Calculated properties

According to r2SCAN+rVV10, the reaction Se-Se + H2S → Se-SH + H-Se of one molecule with one Se-Se bond in non-crystalline GeSe2 (at one 2.34 Å bond picked for a low transition state and for a low product, with the attacked Se bonded to 1 Se and 1 Ge, and the leaving Se to 1 Se and 1 Ge at an angle of 101° to the bond, in the product) (remark: a learned potential made the glass) has a distance from the attacked Se to the leaving Se of 3.21 Å, a distance from the attacked Se to the molecule's S of 2.22 Å, a distance from the molecule's S to the transferred H of 5.69 Å and a distance from the leaving Se to the transferred H of 1.48 Å.